Simulation summary

r²SCAN run on SrInAlO4 (R-3) finished: E_f = -2.7 eV atom⁻¹
r2SCAN+rVV10 run on AlBiPtSe₄ (P4/nmm) finished: E_f = -0.3 eV atom⁻¹